First-principles data

| formula | symmetry | case | theory | remark | result |
|---|---|---|---|---|---|
| BaZrO3 | Pm-3m | cubic perovskite structure, in tension along [100], other stresses relaxed | DFT-r2SCAN | past the first instability in r2SCAN | energy relative to the unstrained structure at 5% tensile strain 27.5 meV per atom; energy relative to the unstrained structure at 7.5% tensile strain 56.8 meV per atom; energy relative to the unstrained structure at 10% tensile strain 92.9 meV per atom; energy relative to the unstrained structure at 12.5% tensile strain 133.8 meV per atom; energy relative to the unstrained structure at 15% tensile strain 178.1 meV per atom; energy relative to the unstrained structure at 17.5% tensile strain 224.3 meV per atom |
| F migration toward the Co/Si-terminated (110) face of CoSi2 from just beneath it | - | F coverage 4.9 nm⁻² (4 per cell), least strongly bound atom, lowest-energy site at depth 2.15–4.3 Å → lowest-energy subsurface site at depth ≤ 2.15 Å, others stay on the surface | BEEF-vdW on rescaled rev-vdW-DF2 geometries | not checked against measurements; metastable, as a structure with another adatom moved lies lower | overall activation energy (no ZPE) 0.84 eV |
| rock salt ZnO with Se on 4.17% of the anion sites | - | Zn48O46Se2 supercell, zero stress | HSE06 on r2SCAN+rVV10 geometries | not checked against measurements | VBO vs. wurtzite phase, anion-site alignment 0.11 eV; CBM relative to wurtzite CBM (aligned at the anions) 0.18 eV |
| adsorbed Rh(c-CCHCHCHCH)(CH2CHCHCH2) on Rh(100) | - | - | RPBE//rev-vdW-DF2 | the same calculation in rev-vdW-DF2 missed its lab check; an adsorbate's ring lies on the surface, and has nearly left its metal | E_form (ref. Rh(s), CH4(g), H2(g)) 10.10 eV |
| amorphous In-Ga oxide (In:Ga = 1:5) | - | Ga atom (with a share of the trapped electrons; neighbours O at 1.89, 1.94 and 1.95 Å; nearest metal In at 2.62 Å; 2.57 Å from the defect) at interstitial H (charge -1; as a hydroxyl; nearest metals In at 2.5 Å, Ga at 2.6 Å, Ga at 2.6 Å, In at 3.0 Å and Ga at 3.2 Å) | DFT-r2SCAN | a learned potential made the glass; metals trap two of the electrons, and in HSE06 such forms are almost never as stable as charge +1 | Δns in the atomic sphere relative to the same atom without the defect 0.14 |
| SiBrI3 adsorbed on Si-terminated Mo5Si3(110) | - | - | r2SCAN+rVV10//rev-vdW-DF2 | the same calculation in rev-vdW-DF2 missed its lab check on binding energies | adsorption Gibbs free energy ΔG_ads(T, p) at T = 200 °C and p = 10 Pa, harmonic approximation -1.13 eV; adsorption Gibbs free energy ΔG_ads(T, p) at T = 300 °C and p = 10 Pa, harmonic approximation -0.85 eV; adsorption Gibbs free energy ΔG_ads(T, p) at T = 400 °C and p = 10 Pa, harmonic approximation -0.57 eV |
| gaseous IrMeCl3 | - | name: trichloro(methyl)iridium | binary-encounter-Bethe (BEB) theory on G0W0 levels//ωB97X-D3(BJ) | not checked against measurements | maximum total electron-impact ionization cross section 19.8 Å²; electron energy at the ionization cross section maximum 70 eV |
| amorphous SiO2 with one OH group per six Si atoms (Si36O75H6 model) | - | reaction Si-OH + HBr → Si-Br + H2O of one molecule with one Si-OH bond, at a representative 1.61 Å Si–O bond, with the attacked Si coordinated by 4 O, and the leaving O by 1 H and 1 Si at 125° to that bond | PBE0-D3(BJ) on r2SCAN+rVV10 geometries | not checked against measurements; the glass is a bond-switching model | energy of the unreacted molecule adjacent to the bond vs. the isolated molecule and guest-free glass -0.34 eV |
| IrAl | Pm-3m | Zr migration by the vacancy mechanism, on Al's site, paired with a vacancy of Al | PBEsol on r2SCAN geometries | the same calculation in r2SCAN missed its lab check | extrinsic diffusion activation energy (fixed vacancy concentration) 2.99 eV |
| amorphous InGaZnO_x (In/Ga/Zn molar ratio 1/1/4) | - | In atom (bonded to 5 O; 3.36 Å from the defect) at an O vacancy with one H 4.2 Å away (charge -1; as H on metal; the missing O was bonded to 1 In and 3 Zn; the metals nearest to the vacant site are Ga at 1.5 Å, In at 1.8 Å, Zn at 2.5 Å, Zn at 2.6 Å and Zn at 3.3 Å) | HSE06 on r2SCAN geometries | such values missed their lab check, which had only other elements; a learned potential made the glass; metals trap two of the electrons, and in HSE06 such forms are almost never as stable as charge +1 | indium-115 quadrupolar coupling C_Q -170 MHz |
| β-Si3N4(0001) with 6.0 F and 6.0 NH per nm² | - | etch step (*N)SiF3 + HCl(g) → *NH + SiClF3(g) (HCl breaking the last Si-N back bond; once the site has reacted with 2 HF), 1.50 nm² cell | HSE06-D3(BJ)//r2SCAN+rVV10 with a ωB97M-V cluster correction | r2SCAN+rVV10 missed its lab check on barriers | forward barrier from the adsorbed state 1.51 eV; transition-state energy relative to the separated reactants 1.22 eV; reverse barrier from the adsorbed products 1.76 eV |
| SiO2 (amorphous, OH coverage 4.1 nm⁻²) | - | reaction (O)2SiHCl* + H2O → (O)2SiH(OH)* + HCl (co-reactant's ligand exchange; following O-H* + SiHCl3 → O-SiHCl2* + HCl and then O-H* + O-SiHCl2* → (O)2SiHCl* + HCl; the grafted Si is bonded to two O of the surface), 1.45 nm² surface cell | r2SCAN+rVV10 | one patch of a glass that a learned potential made | d(Si–O) of the new bond in the product 1.62 Å |